## CsV$_3$O$_{12}$Se$_2$(10-10) slab [P6$_3$, No. 173], O-terminated, with half a plane of O, half a plane of O and CsVSe beneath, from the bulk band edges
r²SCAN results
ionization energy: 7.92 eV

## gamma-BaP$_2$O$_6$(001) slab, O-terminated, with P beneath, from the bulk band edges
HSE results
ionization energy: 9.74 eV

## HfCu$_2$Te$_3$(100) slab [C2/m, No. 12], Cu-terminated, with Te beneath, from the bulk band edges
HSE results
ionization energy: 4.79 eV

## ordered ZnSiAs$_{0.5}$P$_{1.5}$(001) slab [C2, No. 5], terminated by half a plane of As, with Zn beneath, from the bulk band edges
HSE results
ionization energy: 5.23 eV